Simulation summary

r²SCAN gives Be₄Fe₃RuSi₄ in Imm2, orthorhombic a mean distance from Fe to its 10 nearest neighbours of 2.370 Å.